TiN (titanium(III) nitride) (Fm-3m), close-packed B-type step (triangular microfacet) on the N-terminated (111) surface, unreconstructed single-layer step, vicinal (331) surface, terrace width 6.0 Å, most stable edge termination in PBEsol at mid-range chemical potentials, lowest-coordinated atom 3-fold N, deficit of 0.67 N atoms per period relative to bulk plus terraces by DFT-PBEsol → lowering of the step energy by relaxation (per period) -1582 meV, number of missing neighbours per period (within 2.53 Å, beyond the terraces') 0.0, step period 2.98 Å, step height 2.43 Å
Ru (P63/mmc), close-packed steps (A and B in turn) on the (0001) surface, unreconstructed, one layer high, from the vicinal (01-19) surface with terraces 10.5 Å wide, mean of two alternating steps by DFT-PBEsol → lowering of the step energy by relaxation (per period) 113 meV, number of missing neighbours per period (within 3.15 Å, beyond the terraces') 2, step period 2.69 Å, step height 2.12 Å
RuAl (ruthenium monoaluminide) (Pm-3m), ledge along [011] on the (100) surface terminated by the Al layer, unreconstructed, one layer high, from the vicinal (2 -1 1) surface with terraces 4.2 Å wide, third lowest-energy edge termination in PBEsol at midway chemical potentials, whose least coordinated atom is Ru with 8 neighbours, with 1 fewer Al atom per period than the crystal and its terraces would have by DFT-PBEsol → lowering of the step energy by relaxation (per period) -278 meV, number of missing neighbours per period (within 3.09 Å, beyond the terraces') 4, step period 4.21 Å, step height 2.98 Å
Cu (copper) (Fm-3m), [1-12]-oriented step edge on the (110) face, unreconstructed, monatomic step, from vicinal (11 9 -1), terrace width 10.3 Å by DFT-PBEsol → lowering of the step energy by relaxation (per period) 14 meV, number of missing neighbours per period (within 3.03 Å, beyond the terraces') 1, step period 4.37 Å, step height 1.26 Å
CoSi2, B step (close-packed, with a triangular microfacet) on the (111) surface, fluorite structure, unreconstructed, terrace ending in a whole Si-Co-Si layer, one layer high, from the vicinal (110) surface with terraces 4.3 Å wide, third lowest-energy edge termination in PBEsol at midway chemical potentials, whose least coordinated atom is Co with 4 neighbours, with 1 fewer Si atom per period than the crystal and its terraces would have by DFT-PBEsol → lowering of the step energy by relaxation (per period) 259 meV, number of missing neighbours per period (within 2.76 Å, beyond the terraces') 5.33, step period 3.76 Å, step height 3.07 Å
NiAl (nickel monoaluminide) (Pm-3m), ledge along [010] on the (100) surface terminated by the Al layer, unreconstructed single-layer step, vicinal (301) surface, terrace width 8.6 Å, second most stable edge termination in PBEsol at mid-range chemical potentials, lowest-coordinated atom Al (CN 6), 0.5 excess Al atoms per period relative to bulk and terraces by DFT-PBEsol (remark: may include a rearrangement that the flat terrace's cell can't make) → lowering of the step energy by relaxation (per period) 106 meV
NiSi2, A step (close-packed, with a square microfacet) on the (111) surface, fluorite structure, unreconstructed, terrace ending in a whole Si-Ni-Si layer, one layer high, from the vicinal (112) surface with terraces 8.8 Å wide, second lowest-energy edge termination in PBEsol at midway chemical potentials, whose least coordinated atom is Si with 5 neighbours, with 1 more Si atom per period than the crystal and its terraces would have by DFT-PBEsol → lowering of the step energy by relaxation (per period) 163 meV, number of missing neighbours per period (within 2.80 Å, beyond the terraces') 2.67, step period 3.81 Å, step height 3.11 Å
MoSi2 (moly disilicide), [1-11]-oriented step edge on the (110) face, C11b structure, unreconstructed, one layer high, from the vicinal (2 1 -1) surface with terraces 5.9 Å wide, third lowest-energy edge termination in PBEsol at midway chemical potentials, whose least coordinated atom is Mo with 5 neighbours, with 1 fewer Si atom per period than the crystal and its terraces would have by DFT-PBEsol → lowering of the step energy by relaxation (per period) 187 meV, number of missing neighbours per period (within 3.13 Å, beyond the terraces') 4, step period 4.52 Å, step height 2.26 Å